According to DFT (r2SCAN), Na2BeCl4 (Pnma, #62) has a magnetic moment per atom of 0.0 μB per atom. At the DFT (r2SCAN) level, Cs2BeO2 (P2_1/c, #14) shows a magnetic moment per atom of 0.0 μB per atom. According to DFT (r2SCAN), GaTi8N4 (I4/m, #87) has a magnetic moment per atom of 0.0 μB per atom. At the DFT (r2SCAN) level, orthorhombic CaCl2 (Pnnm) shows a magnetic moment per atom of 0.0 μB per atom. According to DFT (r2SCAN), Pb3Zn3V2TeO14 (P321, #150) has a magnetic moment per atom of 0.0 μB per atom. According to DFT (r2SCAN), CaAuSb (P6_3mc, #186) has a magnetic moment per atom of 0.0 μB per atom. According to DFT (r2SCAN), Th2PdSi3 (Fmmm, #69) has a magnetic moment per atom of 0.0 μB per atom. According to DFT (r2SCAN), CoAl3O6 (R3, #146) has a magnetic moment per atom of 0.0 μB per atom.